First-principles data

We ran r2SCAN+rVV10 on AlN(0001) at θ(F) = 0.75 ML with respect to top-layer Al, with 6.0 × 10¹⁴ HF cm⁻² adsorbed (surface unit cell of 1.00 nm²) (remark: a rebuilt layer, which a real surface needn't reach; from a provisional projection; the polar slab has an unscreened field) and found that its ⟨ICOHP⟩ before modification (intact back bonds to F and N, surface Al receiving 1 added F) is -5.57 eV and its average ICOHP of intact back bonds to F and N after modification, for surface Al bonded to 1 added F is -5.02 eV.

When the reaction MoO2Br2* + H* → MoO2Br* + HBr* on Si-terminated Mo5Si3(110) is calculated with harmonic transition-state theory on r2SCAN+rVV10//rev-vdW-DF2 (remark: the same calculation in rev-vdW-DF2 missed its lab check on barriers; a much lower path may exist), the common logarithm of the rate constant of the forward reaction in s⁻¹ per site, at 200 °C and unit coverages is -10.2, the common logarithm of the rate constant of the forward reaction in s⁻¹ per site, at 300 °C and unit coverages is -5.8, the common logarithm of the rate constant of the forward reaction in s⁻¹ per site, at 400 °C and unit coverages is -2.7 and the log10 of the site-normalized backward rate constant in s⁻¹ at unit coverages, 300 °C is 4.7.

When Li on In's site in bixbyite In2O3 (Ia-3) (C2-symmetric In site, charge +1, 1 unpaired electron, no free-carrier scattering, 1e20 defects/cm³) is calculated with HSE06 (partly with r2SCAN force constants) + T-matrix and Boltzmann transport (remark: the same calculation in r2SCAN missed its lab check on dopants that give free carriers; the defect's scattering is probably a little low; leaves out scattering by the defect's spin or reorientation; rough, as an atom is too loosely held to be harmonic), the κL at 200 K is 15.1 W/m-K, the κL at 400 K is 7.73 W/m-K and the κL at 600 K is 5.50 W/m-K.

We ran r2SCAN+rVV10 on the band of the symmetric Si-C stretch of CH3 bonded to Si (mixed with the symmetric Si-O stretch of O bonded to two Si; one mode per cell) at the reacting site before the step O-SiMe3* + SiH(NMe2)3 → O-SiH(NMe2)2* + SiMe3(NMe2) (earlier: SiMe3(NMe2) binds at O-H and loses NMe2 as HNMe2) on (101)-oriented alpha-cristobalite SiO₂ with 4.9 Q3 Si-OH surface sites per nm² (1.6 nm² supercell) (remark: less sure, as it couples to atoms that were held) and found that its proportion of the band due to the named motion is 72 %.

When Cu at the Y position in C-type Y₂O₃ (Y sublattice position coordinated by 6 O atoms, mean separation 2.28 Å, total spin magnetization 2 μB (charge state +2), 1 μB (charge state +1)) is calculated with hybrid DFT (HSE06) (remark: the same atoms are lower as another defect; the host also self-traps holes; from an extrapolated curve; such barriers missed their lab check, and real ones can be far lower), the Marcus barrier for hole capture in charge state +1 is 0.12 eV.

We ran RPBE + Boltzmann transport on C14 YOs₂ (P6₃/mmc) (remark: the same calculation in r2SCAN missed its lab check; the phonons aren't converged; the lattice has imaginary phonons at 295 K in one or more functionals; the mean free path is too short for Boltzmann transport to be reliable) and found that its electron mean free path in the a direction at 295 K, as the ρλ product over the electron-phonon resistivity is 1.17 nm, its EMFP at 295 K, ∥ c (ρλ product / phonon-limited resistivity) is 1.15 nm, its current-weighted average electronic mean free path in the a direction at 295 K is 1.45 nm and its current-weighted electron MFP along c at 295 K is 1.31 nm.

We ran r2SCAN on r2SCAN+rVV10 geometries on a surface Ge atom (bonded to H and 3 Ge; 1.6 Å below the adsorbate-free surface's top heavy atom) beside reacted SiHCl3 (split into Cl3HOSi (with OH from the slab, with no bond to the surface) and H (on Ge)) on Ge(100)-2×1 surface saturated with H–Ge–Ge–OH dimers, all oriented the same way within a row (adsorption density 0.78 nm⁻²) (remark: other products may be lower) and found that its Q_Bader of Ge (ground state) is 0.31 e and its Q_Bader of Ge (final state, incl. core-hole charge) is 0.01 e.

When an O atom (neighbours Ga at 1.83 Å (which has 4 O), Zn at 1.94 Å (4 O), Zn at 2.01 Å (5 O); 1.5 Å from the defect) at an O vacancy (charge +2; the missing O was bonded to 4 Zn; nearest metals Zn at 1.8 Å, Zn at 2.1 Å, Zn at 2.4 Å, Zn at 2.5 Å and Ga at 3.0 Å) in amorphous Ga-Zn oxide (Ga:Zn = 1:1) (1 eV broadening, energy scale calibrated to ZnO's measured peak) is calculated with r2SCAN with half a core hole (remark: not checked against measurements; a learned potential made the glass), the O K-edge absorption cross section at the 1st of 4 peaks is 1.00 Mb, the X-ray absorption cross-section σ at the 2nd of 4 O K-edge peaks is 1.18 Mb, the O K-edge XAS peak height (absolute cross section, 3rd of 4 peaks) is 0.58 Mb and the photoabsorption cross-section σ at O K-edge peak 4 of 4 is 0.56 Mb.

We ran r2SCAN on HSE06 geometries on a defect pair of Al at the Sn position and Al at the Sn position in rutile SnO₂ (P4₂/mnm) (charge 0, spin 1, about C1 symmetry, nucleus: O with 1 Al at 2.11 Å and 2 Sn at 2.23 to 2.26 Å, 2.78 Å from the atom with the most spin) and found that its ¹⁷O quadrupole coupling constant is -9.71 MHz and its integrated spin magnetization in the atom's Voronoi volume is 0.749 electrons.

When the reaction Ta-O + H2S → Ta-SH + H-O of one molecule with one Ta-O bond in a-Ta₂O₅ (for one representative 1.9 Å Ta–O bond, attacked Ta coordinated by 6 O, leaving O by 2 Ta, Ta–O–Ta angle 141°) is calculated with transition-state theory on r2SCAN+rVV10 (remark: not checked against measurements; a learned potential made the glass; other bonds change too; the attacked bond doesn't fully break; no tunnelling or back reaction), the log10(A/s⁻¹) at 25 °C (ZPE term included in A) is 14.5, the log10(A/s⁻¹) at 400 °C (ZPE term included in A) is 13.7 and the log10(A/s⁻¹) at 900 °C (ZPE term included in A) is 13.5.

We ran r2SCAN+rVV10 on octafluorocyclobutane adsorbed on a free monolayer of WS2 (molecular adsorption, coverage 0.72 nm⁻²) and found that its slab deformation energy is 0.00 eV, its ΔE_def of the adsorbate is 0.00 eV, its interaction term of the adsorption energy, with adsorbate and surface in their deformed geometries is -0.34 eV and its E_ads,nl (nonlocal dispersion part of the adsorption energy) is -0.27 eV.

When the reaction WBr5* + Si* → WBr4* + SiBr* on Si-terminated tetragonal WSi2(112) precovered with 14.5 Si per nm² (1.24 nm² cell) is calculated with rev-vdW-DF2 (remark: this method missed its lab check on clean surfaces' barriers; the surface itself rearranges; the search may have missed a lower arrangement of the layer; only an estimate, as no saddle converged), the ΔEa,app (covered − clean), with gas-phase reference states is 0.81 eV.

We ran r2SCAN+rVV10 on the band of the bend of OH bonded to two Al (mixed with the Al-O stretch of OH bonded to two Al; the 3rd highest in wavenumber of 4 such; 2 modes per cell) at the reacting site after the step O-H* + Hf(MeCp)2Me(OMe) → O-Hf(MeCp)2(OMe)* + CH4 on (0001)-oriented α-Al₂O₃ with a hydroxylated surface (15.3 bridging OH sites/nm²) (1.4 nm² supercell) (remark: the product may have lower forms; less sure, as it couples to atoms that were held) and found that its proportion of the band due to the named motion is 38 %.

We ran r2SCAN ΔSCF on an O atom (bonded to 1 Si at 1.61 Å and 1 Ti at 1.96 Å with an angle of 130°; 2.4 Å from the defect's centre; 2.0 Å into the amorphous SiO2 from the electrode's outer plane) at an O vacancy (2.0 Å into the amorphous SiO2 from the electrode's outer plane) in a stack of amorphous SiO₂ layer between (001)-oriented TiN electrodes with an additional 1.7 oxygen atoms per square nanometre (remark: atoms' shifts narrowly missed their lab check; one small model of the interface) and found that its O 1s binding energy shift with respect to the same atom without the defect is -0.15 eV.

When a Ga atom (neighbours O at 1.88, 1.90 and 1.90 Å; H at 1.53 Å; nearest metal Ga at 3.06 Å; 1.53 Å from the defect) at interstitial H (charge -1; as H on metal; nearest metals Ga at 1.5 Å, Ga at 2.4 Å, Ga at 2.8 Å, Ga at 3.1 Å and Ga at 3.3 Å) in amorphous 2:3:1 indium-gallium-zinc oxide is calculated with DFT (r2SCAN) (remark: such values missed their lab check; a learned potential made the glass; usually not the lowest form at this charge; includes a lasting rearrangement of the glass), the nuclear quadrupole coupling constant C_Q of ⁷¹Ga is -35.5 MHz and the asymmetry parameter of the nuclear quadrupole interaction is 0.43.

We ran harmonic transition-state theory on optB88-vdW//rev-vdW-DF2 on HCOOH(ads) → CHOH(ads) + O(ads) on Ru(0001) at a CH₂CHCHCH₂ precoverage of 2.0 nm⁻² (1.02 nm² surface supercell) (remark: the same calculation in rev-vdW-DF2 missed its lab check on clean surfaces' barriers; any barrier to entering the layer is left out) and found that its log10 of the unblocked reaction probability per gas-surface encounter at 300 °C (no blocking by the layer) is -3.4.

We ran RPBE on a Ge dangling bond (backed by three Ge) near the interface of GeO2 on Ge(001) (0.9 Å into the Ge from interface 1, total charge 0, reaction: Ge-H + HCl → Ge-Cl + H2) (remark: one path at one site in one model; not checked against measurements) and found that its forward barrier height is 1.57 eV, its reverse reaction barrier is 1.00 eV and its reaction energy ΔEr (EFS − EIS) is 0.57 eV.

When a 2-atom Re cluster on bare CoSi₂(111), ending in a Si-Co-Si trilayer (non-reacted adsorption configuration) is calculated with r2SCAN+rVV10 (remark: this method missed its lab check; rests on an intact structure that is metastable against reacting with the surface), the E_upright/heaped − E_flat is -0.08 eV.

We ran ωB97M-V//ωB97X-D3(BJ) on the gas-phase dissociation Hf(NMe2)(OH)3⁺ → Hf(OH)3 + NMe2⁺ (rearranged) (remark: not checked against measurements) and found that its ΔE of dissociation at 0 K is 2.31 eV.

When Sb at the Zn position in ordered ZnSe₀.₂₅S₀.₇₅ (P4̄3m) (ordered phase of the alloy) is calculated with r2SCAN with HSE06 band edges (remark: such peaks were too low in GaN), the emission peak energy for radiative hole capture in charge state 0 is 1.55 eV.

We ran RPBE on r2SCAN geometries on Rh on V's site in V2AlC (P63/mmc) (remark: not checked against measurements) and found that its heat of solution of rhodium (references: bulk Rh and bulk V) is 1.22 eV.

When S trapped at a vacancy of Ti in TiSi2 (Fddd) is calculated with RPBE on rescaled r2SCAN geometries (remark: not checked against measurements; the lowest interstitial has a host atom off its site, which may take a high barrier to reach), the log10 of the vacancy concentration per host atom required to trap 50% of the S at 800 °C is -11.2.

When Ti₂AlC (P6₃/mmc) (MAX phase, tensile loading along [0001] under uniaxial-stress conditions) is calculated with RPBE (remark: the same calculation in r2SCAN missed its lab check), the ideal tensile strength (first maximum of the true stress) is 23.9 GPa.

We ran hybrid DFT (HSE06) on C on O's site next to a vacancy of O in beta-Ga2O3 (C2/m) (on the O site with 3 Ga neighbours at a mean 1.91 Å and the O site with 4 Ga neighbours at a mean 2.01 Å, net spin 0 μB at charge 0 and 1 μB at charge -1) (remark: one charge is never the lowest (negative U); one vibration describes it poorly; such values missed their lab check) and found that its electron–phonon coupling strength (Huang–Rhys factor) in charge state 0, from the geometry of charge state -1 is 83, its 1D effective phonon energy ħΩ, charge 0, 0/-1 CCD is 18 meV and its 1D effective phonon energy ħΩ, charge -1, 0/-1 CCD is 23 meV.

We ran DFT (r2SCAN) on polar orthorhombic ZrO₂ (space group 29) with cation-site Er at 6.25% and compensating O vacancies on 1.56% of the O sublattice ((001) film biaxially strained by 0%, one Zr₃₀Er₂O₆₃ SQS, P reversal in 32 f.u., lowest path found, path unconstrained) (remark: not checked against measurements) and found that its barrier height for polarization switching is 28.0 meV per formula unit.

We ran BEEF-vdW on rescaled rev-vdW-DF2 geometries on the outward N diffusion step at the NiAl(110) surface terminated by Al and Ni (N coverage 10.0 nm⁻² (7 per cell), least strongly bound atom, lowest-energy site at depth 2.15–4.3 Å → lowest-energy subsurface site at depth ≤ 2.15 Å, others stay on the surface) (remark: not checked against measurements; the layer reconstructs the surface, and other reconstructions may be lower) and found that its overall energy barrier without zero-point correction is 0.09 eV.

When interstitial Cr in zinc-blende InP (F-43m) (in the lowest form on its migration path) is calculated with hybrid DFT (HSE06) (remark: the same calculation in r2SCAN missed its lab check), the relaxation volume ΔV_rel of the +1 charge state, Fermi energy at the valence band edge is 11.5 Å3 and the relaxation volume at charge +1, Fermi level at the bottom of the conduction band is 25.7 Å3.

We ran one-shot HSE06 on r2SCAN+rVV10 orbitals and geometries on a free-standing (111) film of 6 cation layers cut from polar orthorhombic (Pca21) Hf0.5Zr0.5O2 (polar axis c, Hf and Zr in alternate planes, with 1 × (OH⁻ added on the positive face and H⁺ added on the negative face), doped with 1 Sr for Hf and 1 O vacancy per 45 Å² cell, dopants in the middle layers) (remark: not checked against measurements; the doped film is only metastable; sensitive to the arrangement of H; the k-mesh can miss a band edge) and found that its ionization potential of the positively poled surface is 7.36 eV, its ionization energy of the negative polar surface is 5.66 eV, its Eea (positively polarised face) is 2.71 eV, its electron affinity of the negative polar surface is 1.02 eV and its calculated VBM–CBM gap (counting any surface states) is 4.6 eV.

When the transition state of the gas-phase ligand exchange RuHF4 + BH3 → RuH2F3 + BH2F (quartet path, step 2 of 2) is calculated with ωB97X-V, the unsigned imaginary frequency νi is 146 cm-1, the Hirshfeld partial charge summed over the first reactant's atoms is -0.15 e and the integrated spin density on the atoms of reactant 1 is 2.74.

We ran DFT (r2SCAN) on an O atom (bonded to 2 In and 2 Ga; 3.97 Å from the defect) at interstitial H (charge -1; as a hydroxyl; nearest metals In at 2.4 Å, In at 2.5 Å, In at 2.5 Å, In at 2.9 Å and Ga at 3.2 Å) in non-crystalline In-Ga oxide of metal composition In:Ga = 2:1 (remark: such values missed their lab check; a learned potential made the glass; it may ionize in a larger cell; metals trap two of the electrons, and in HSE06 such forms are almost never as stable as charge +1; includes a lasting rearrangement of the glass) and found that its C_Q (e²qQ/h) of ¹⁷O is -1.55 MHz and its asymmetry parameter of the nuclear quadrupole interaction is 0.46.

When N(CH₃)₂* → CH₃NCH₂* + H* on O-precovered, Si-terminated Mo₃Si(110) (11.8 O/nm²) (1.35 nm² surface supercell) is calculated with optB88-vdW//rev-vdW-DF2 (remark: the same calculation in rev-vdW-DF2 missed its lab check on clean surfaces' barriers; the layer has a lower arrangement that the search missed; the surface itself rearranges), the ΔEa,app (covered − clean), with gas-phase reference states is -0.45 eV.

We ran DFT (r2SCAN) on an H atom (neighbours In at 1.84 Å (which has 4 O), In at 1.91 Å (5 O); nearest O at 2.52 and 2.77 Å) at an O vacancy with one H 2.4 Å away (charge 0; as H on metal; the missing O was bonded to 2 In, 1 Ga and 1 Zn; the metals nearest to the vacant site are In at 2.0 Å, In at 2.0 Å, In at 2.6 Å, In at 3.3 Å and Ga at 3.5 Å) in amorphous 5:1:3 indium-gallium-zinc oxide (remark: not checked against measurements; a learned potential made the glass; the structure isn't a minimum in HSE06; it may ionize in a larger cell; this form is never the stable one in HSE06) and found that its isotropic hyperfine constant A_iso of ¹H is 31.3 MHz, its ¹H hyperfine coupling tensor principal component (smallest in magnitude) is 29.9 MHz, its ¹H A-tensor principal value (middle by absolute value) is 30.2 MHz and its ¹H hyperfine interaction along the principal axis of strongest coupling is 33.7 MHz.